Simulation summary

Compound  Case  Functional  Remark  Result
amorphous InGaZnO_x (In/Ga/Zn molar ratio 3/2/1)  Zn atom (neighbours O at 1.93, 1.97, 1.99 and 2.06 Å; nearest metal Ga at 3.10 Å), quenched, defect-free, sample ID 8  r2SCAN ΔSCF  not checked against measurements; a learned potential made the glass  Zn 2p core-level shift (CLS) from the mean Zn binding energy in the pristine film 0.06 eV
amorphous InGaZnO_x (In/Ga/Zn molar ratio 1/3/6)  Zn atom (with a share of the trapped electrons; neighbours O at 1.95, 1.98 and 2.13 Å; nearest metal Zn at 2.42 Å; 4.72 Å from the defect) at interstitial H (charge -1; as a hydroxyl; nearest metals Zn at 2.6 Å, Zn at 2.7 Å, Zn at 2.9 Å, Ga at 3.0 Å and In at 3.2 Å)  LAK ΔSCF on r2SCAN geometries  not checked against measurements; a learned potential made the glass; it may ionize in a larger cell; metals trap two of the electrons, and in HSE06 such forms are almost never as stable as charge +1; without the cell's charged background, about 0.2 eV higher per unit of positive charge  Zn 2p core-level shift (CLS) from the mean Zn binding energy in the pristine film -0.63 eV
amorphous In-Zn-O with In:Zn = 1:5  Zn atom (neighbours O at 1.95, 1.95, 1.98 and 2.17 Å; nearest metal Zn at 2.86 Å; 2.96 Å from the defect) at interstitial H (charge +1; as a hydroxyl; nearest metals Zn at 2.4 Å, Zn at 2.5 Å, Zn at 2.5 Å, Zn at 2.6 Å and In at 2.7 Å)  HSE06 ΔSCF on r2SCAN geometries  not checked against measurements; a learned potential made the glass; without the cell's charged background, about 0.2 eV higher per unit of positive charge  Zn 2p core-level shift (CLS) from the mean Zn binding energy in the pristine film -0.08 eV
amorphous Ga-Zn-O with Ga:Zn = 1:2  metal with a share of the trapped electrons at interstitial H (charge -1; with two electrons trapped on metals)  LAK ΔSCF on r2SCAN geometries  not checked against measurements; a learned potential made the glass; without the cell's charged background, about 0.2 eV higher per unit of positive charge; some sites may ionize in a larger cell; most sites include a lasting rearrangement of the glass; most sites are probably less stable than at charge +1  Zn 2p binding energy minus its mean value in the defect-free film (averaged over 38 Zn sites) -0.20 eV; Zn 2p binding energy minus its mean value in the defect-free film (minimum over 38 Zn sites) -0.71 eV; Zn 2p BE shift vs. the defect-free film's Zn mean (highest of 38 sites occupied by Zn) 0.55 eV; mean Zn 2p binding energy of the 7 sites bound to 2 O minus that of all Zn atoms in the defect-free film 0.22 eV; mean Zn 2p binding energy of the 30 sites bound to 3 O minus that of all Zn atoms in the defect-free film -0.29 eV